HISS gives Cd6Zn2SSe7 (P3m1) (under biaxial strain of +3% in the (0001) plane) a calculated lowest direct band-gap energy E_dir of 2.079 eV, a total energy per atom referenced to zero strain of 14.05 meV atom⁻¹ and a mean biaxial stress (tension positive) of 2.736 GPa. PET-OMAD-S (machine-learned potential) predicts that BeAlGaTe3Se (P1) has an enthalpy of formation of -0.42 eV/atom. r2SCAN predicts that Y3Pd2Zn (P4/mmm) has an enthalpy of formation of -0.74 eV/atom. HSE06 predicts that HfMoSn (I4mm) has a volume of 19.1 Å^3/atom. vdW-DF-cx predicts that Hf2CuPd (Fm-3m) has a volume of 17.1 Å^3/atom. r2SCAN+D3(BJ)-ATM predicts that YAgSSe (R-3m) has a minimum optical phonon frequency ω_min at the Γ point (imaginary modes negative) of 53.77 cm⁻¹, an average electronic part of the relative permittivity of 7.421, a mean long-wavelength refractive index of 2.724 and an optical birefringence (extraordinary minus ordinary) of 0.034. LDA (VWN) predicts that CsMg4P2As (P4/mmm) has a hole eff. mass (directional harmonic avg.) of 1.161 m_e. r2SCAN predicts that TaRuIrAl (Pmmm) has a bulk modulus K of 259 GPa. LDA gives MgO (P3m1) a calculated lowest direct band-gap energy E_dir of 3.502 eV. Experiment gives MgO (Fm-3m) a band gap of 7.8 eV (direct). r2SCAN gives InScB2As4 (I-42m) a volume of 19.5 Å^3/atom. r2SCAN predicts that C11b Ti2Pd has a minimum optical phonon frequency ω_min at the Γ point (imaginary modes negative) of 153.7 cm⁻¹. rMS-RPBEl predicts that TiIrCo2 (P4/mmm) (keeping the TiIrPt2 lattice) has a density of electronic states g(E) within roughly 0.2 eV on either side of the Fermi level of 0.648 states/eV per atom, an average Fermi velocity of 3.036 10⁵ m/s, a spin polarization P close to the Fermi level of -71.05 % and a maximum local spin moment of 1.672 μB.